{"formula": "InGaZnO4 (amorphous, low density, 5.24 g/cm³)", "case": "O atom (bonded to 3 In at 2.04 to 2.15 Å), defect-free, quenched sample 8", "xc": "r²SCAN", "remark": "such values missed their lab check; a learned potential made the glass", "nuclear quadrupole coupling constant C_Q of ¹⁷O [MHz]": 5.19, "electric-field-gradient (EFG) asymmetry η": 0.55}
{"formula": "amorphous phase of In-Ga-Zn-O with 2:1:1 cation stoichiometry", "case": "O atom (bonded to 2 In, 1 Ga and 1 Zn; 3.41 Å from the defect) at an O vacancy (charge 0; the missing O was bonded to 1 In, 1 Ga and 2 Zn; nearest metals In at 1.5 Å, Ga at 1.8 Å, Zn at 1.8 Å, Zn at 2.8 Å and Ga at 3.7 Å)", "xc": "r²SCAN", "remark": "such values missed their lab check; a learned potential made the glass", "nuclear quadrupole coupling constant C_Q of ¹⁷O [MHz]": -2.67, "electric-field-gradient (EFG) asymmetry η": 0.81}